formula & space group & case & method & remark & result \\
\hline
HCO* on Mo(110) at an EtCp precoverage of 2.3 nm⁻² & - & slab cell with a surface area of 1.75 nm² & RPBE//rev-vdW-DF2 & the same calculation in rev-vdW-DF2 missed its lab check on clean surfaces & formation energy (against CH4(g), H2O(g) and H2(g)) 1.44 eV \\
interstitial H near the Al₂O₃/Si(001) interface & - & 0.2 Å into the amorphous Al2O3 from interface 1, the upper (001) face of Si against Al2O3, bonded to 1 O at charge +1, bonded to 1 Si at charge -1, Fermi level at the VBM of Si, against H2 molecules & DFT-HSE06 & one site in one model; not checked against measurements & formation energy (charge -1) 1.19 eV \\
interstitial hydrogen close to the interface of SiO₂ with the (11̄00) face of 4H-SiC & - & 5.6 Å into the 4H-SiC from interface 2, bonded to 1 C at charge +1, bonded to 4 Si at charge -1, Fermi level at the VBM of 4H-SiC, against H2 molecules & DFT-r2SCAN & one site in one model; not checked against measurements & formation energy (charge +1) 1.07 eV; formation energy (charge 0) 2.99 eV; formation energy (charge -1) 3.76 eV \\
N substituting for O near the a-HfO₂/a-InGaZn₄O₇ interface & - & 1.7 Å into the amorphous HfO2 from interface 2, at a site bonded to 3 Hf, Fermi level at the VBM of amorphous InGaZn4O7, against N2 molecules and O2 molecules & HISS & one site in one model; includes a wider rearrangement of the stack; not converged with the cell's size; not checked against measurements & formation energy (charge +5) -8.69 eV; formation energy (charge +4) -6.04 eV; formation energy (charge +3) -2.26 eV \\
CH₃CNC(CH)CH₂ on Al/Cu-terminated θ-CuAl₂(101) & - & - & rev-vdW-DF2 & this method missed its lab check & formation energy (against CH4(g), NH3(g) and H2(g)) 6.18 eV \\
interstitial H near the Al₂O₃/Ge(001) interface & - & 1.8 Å into the amorphous Al2O3 from interface 1, the upper (001) face of Ge against Al2O3, bonded to 1 O at charge +1, bonded to 1 O at charge -1, Fermi level at the VBM of Ge, against H2 molecules & HISS & one site in one model; the H stays a proton, with its electrons on the stack's own atoms; not checked against measurements & formation energy (charge -1) 0.42 eV \\
CH₃CH₂O adsorbed on the (0001) surface of Ru precovered with 3.1 Me-amd per nm² & - & 1.59 nm² cell, Me-amd: N,N'-dimethylacetamidinate & r2SCAN+rVV10//rev-vdW-DF2 & the same calculation in rev-vdW-DF2 missed its lab check on clean surfaces & formation energy (against CH4(g), H2O(g) and H2(g)) 1.61 eV \\
Al(N(CH3)2)2 adsorbed on Al/Rh-terminated RhAl(110) precovered with 11.9 Al per nm² & - & 1.01 nm² cell & rev-vdW-DF2 & this method missed its lab check on clean surfaces & formation energy (against Al(s), CH4(g), NH3(g) and H2(g)) 1.29 eV; change in adsorption energy from the clean surface (positive if weaker) 0.40 eV \\
Pt(CH3)3Cp adsorbed on Si-terminated PtSi(011) (axes b < a < c) precovered with 5.7 Cl per nm² & - & slab cell with a surface area of 1.58 nm² & r2SCAN+rVV10//rev-vdW-DF2 & the same calculation in rev-vdW-DF2 missed its lab check on clean surfaces & formation energy (against Pt(CH3)3Cp(g)) -0.49 eV \\
IrO(hfac) adsorbed on Ir(100) & - & hfac: hexafluoroacetylacetonate & optB88-vdW//rev-vdW-DF2 & the same calculation in rev-vdW-DF2 missed its lab check & formation energy (against Ir(s), H2O(g), CH4(g), HF(g) and H2(g)) 8.80 eV \\
cyclo[CCH(O)CH2CH2CCHCHCH] adsorbed on Rh(100) & - & - & optB88-vdW//rev-vdW-DF2 & the same calculation in rev-vdW-DF2 missed its lab check & formation energy (against H2O(g), CH4(g) and H2(g)) 6.73 eV \\
adsorbed CH₃CH₂CHC on Al/Ru-terminated RuAl(110) & - & - & RPBE//rev-vdW-DF2 & the same calculation in rev-vdW-DF2 missed its lab check & formation energy (against CH4(g) and H2(g)) 3.92 eV \\
interstitial H near the HfO₂–InP(001) interface (In-terminated InP) & - & 6.2 Å into the InP from interface 2, the lower cation-terminated (001) face of InP against HfO2, bonded to 1 P at charge +1, bonded to 1 In at charge -1, Fermi level at the VBM of InP, against H2 molecules & DFT-HSE06 & one site in one model; not checked against measurements & formation energy (charge 0) 1.68 eV \\
Zr(MeCp)2(CH3) adsorbed on Si-terminated ZrSi2(021) (axes c < a < b) & - & - & RPBE//rev-vdW-DF2 & the same calculation in rev-vdW-DF2 missed its lab check & formation energy (against Zr(s), CH4(g) and H2(g)) 13.50 eV \\
N on O's site near the interface of Al2O3 on Al0.25Ga0.75N(0001) & - & 2.9 Å into the amorphous Al2O3 from interface 2, the N face, (000-1), of Al0.25Ga0.75N against Al2O3, at a site bonded to 3 Al, Fermi level at the VBM of Al0.25Ga0.75N, against N2 molecules and O2 molecules & DFT-r2SCAN & one site in one model; not converged with the cell's size; its depth differs with its charge; not checked against measurements & formation energy (charge +2) 4.95 eV \\
CH3CHCH adsorbed on Al-terminated NiAl(100) & - & - & optB88-vdW//rev-vdW-DF2 & the same calculation in rev-vdW-DF2 missed its lab check & formation energy (against CH4(g) and H2(g)) 1.65 eV \\
tetragonal niobium trialuminide & I4/mmm & neutral Al vacancy & RPBE on r2SCAN geometries & not checked against measurements & formation energy (against bulk Al) 2.06 eV \\
SiFCH₃ adspecies on the Si termination of Mo₅Si₃(110) & - & - & r2SCAN+rVV10//rev-vdW-DF2 & the same calculation in rev-vdW-DF2 missed its lab check & formation energy (against CH4(g), SiH4(g), HF(g) and H2(g)) -1.95 eV \\
interstitial O near the interface of Hf0.5Zr0.5O2/SiO2 on Si(001) & - & 1.5 Å into the amorphous SiO2 from interface 3, the second interface of SiO2 with Hf0.5Zr0.5O2, bonded to 1 O + 1 Si at charge 0, bonded to 2 Si at charge -2, Fermi level at the VBM of Si, against O2 molecules & DFT-r2SCAN & one site in one model; not converged with the cell's size; not checked against measurements & formation energy (charge -1) 0.14 eV; formation energy (charge -2) -1.30 eV \\
Zn substituting for Si near the a-SiO₂/a-InGaZnO₄ interface & - & 1.0 Å into the amorphous SiO2 from interface 1, at a site bonded to 4 O, Fermi level at the VBM of amorphous InGaZnO4, against hcp Zn and Si & DFT-HSE06 & one site in one model; includes a wider rearrangement of the stack; not converged with the cell's size; a hybrid's energy for a metal is a doubtful reference; not checked against measurements & formation energy (charge +2) 5.27 eV; formation energy (charge +1) 6.37 eV \\
substitutional F on the O site in amorphous Ga-Zn-O (Ga:Zn = 5:1) & - & O site, originally CN = 3 with r(O–Ga) = 1.84, 1.86 Å and r(O–Zn) = 2.03 Å, EC − EF = 0, w.r.t. ½F₂ and ½O₂ & DFT-HSE06 & a learned potential made the glass; not checked against measurements; one site in one model; the ion has left its site, so it's more like an interstitial near a neutral vacancy & formation energy (charge -1) -0.02 eV \\
substitutional N on the O site in amorphous In-Ga-O (In:Ga = 1:5) & - & O site, originally CN = 3 with r(O–Ga) = 1.86, 1.89 Å and r(O–In) = 2.08 Å, EC − EF = 0, w.r.t. ½N₂ and ½O₂ & DFT-HSE06 & a learned potential made the glass; not checked against measurements, and a related check on crystals missed; a single hole may be bound too weakly; one site in one model & formation energy (charge 0) 4.58 eV \\
SiF₂N(CH₃)₂–TiSi₂(131) adsorption system (Strukturbericht C54 substrate, Si/Ti termination, Miller indices in the a < b < c setting) & - & - & RPBE//rev-vdW-DF2 & the same calculation in rev-vdW-DF2 missed its lab check & formation energy (against CH4(g), NH3(g), SiH4(g), HF(g) and H2(g)) -1.24 eV \\
adsorbed H atom on the Al-terminated Al₃Ti(110) surface precovered with 3.6 N(CH₃)₂/nm² & - & slab cell with a surface area of 1.4 nm² & optB88-vdW//rev-vdW-DF2 & the same calculation in rev-vdW-DF2 missed its lab check on clean surfaces & formation energy (against H2(g)) -0.39 eV; change in adsorption energy from the clean surface (positive if weaker) -0.26 eV \\
substitutional F on the O site in amorphous Ga-Zn-O (Ga:Zn = 2:1) & - & O site, originally CN = 3 with r(O–Ga) = 1.80, 1.84 Å and r(O–Zn) = 2.13 Å, EC − EF = 0, w.r.t. ½F₂ and ½O₂ & HISS & a learned potential made the glass; not checked against measurements; one site in one model & formation energy (charge +1) -0.11 eV \\
Cl on O's site in amorphous In-Ga-Zn oxide (In:Ga:Zn = 2:3:1) & - & at an O site originally bonded to Ga at 1.88 Å, Ga at 2.02 Å, Zn at 2.12 Å, In at 2.22 Å, Fermi level at the conduction band minimum, against ½Cl2 and ½O2 & DD-PBE0 & a learned potential made the glass; not checked against measurements; one site in one model; includes a lasting rearrangement of the glass & formation energy (charge +1) 2.59 eV \\
adsorbed H atom on the Si-terminated Mo₃Si(110) surface precovered with 3.7 PF₃/nm² & - & slab cell with a surface area of 1.35 nm² & r2SCAN+rVV10//rev-vdW-DF2 & the same calculation in rev-vdW-DF2 missed its lab check on clean surfaces & formation energy (against H2(g)) -0.19 eV; change in adsorption energy from the clean surface (positive if weaker) -0.05 eV \\
O_i in low-density a-InGaZnO₄ (ρ = 5.53 g/cm³) & - & where the defect of charge 0 is a peroxide species, first O coordinated to Ga at 1.87 Å and Zn at 1.95 Å, second to Zn at 1.96 and 2.19 Å, EF at the bottom of the conduction band, with respect to 1/2 O₂ & DFT-HSE06 & a learned potential made the glass; not checked against measurements, and a related check on crystals missed; a single hole may be bound too weakly; one site in one model & formation energy (charge -1) -0.39 eV \\
cyclo[C(CH₂CH₃)CH₂CH₂CH₂CH₂]* on Al-terminated Ni₂Al₃(101̄1) & - & - & r2SCAN+rVV10//rev-vdW-DF2 & the same calculation in rev-vdW-DF2 missed its lab check & formation energy (against CH4(g) and H2(g)) 4.91 eV \\
Ga vacancy near the interface of SiO₂ on polar GaN & - & GaN side of interface 1, 3.3 Å in, Ga-face GaN(0001) in contact with SiO₂, bonded to 4 N, EF at VBM of GaN, against α-Ga & HISS & one site in one model; the defect moves or rebonds away from this site; not converged with the cell's size; a hybrid's energy for a metal is a doubtful reference; not checked against measurements & formation energy (charge +4) 4.43 eV \\
an O vacancy in amorphous In-Ta oxide (In:Ta = 5:1) & - & mean over sites, Fermi level at the conduction band minimum, against ½O2 & DFT-HSE06 & a learned potential made the glass; not checked against measurements; single trapped electrons weren't searched, and may be lower in hybrids & formation energy (charge +2) 2.57 eV \\
Zn on Hf's site near the interface of amorphous HfO2 on amorphous InGa3Zn2O8 & - & 1.3 Å into the amorphous HfO2 from interface 2, at a site bonded to 6 O, Fermi level at the VBM of amorphous InGa3Zn2O8, against hcp Zn and hcp Hf & DFT-HSE06 & one site in one model; a broken-symmetry spin state; a hybrid's energy for a metal is a doubtful reference; not checked against measurements & formation energy (charge +1) 9.21 eV \\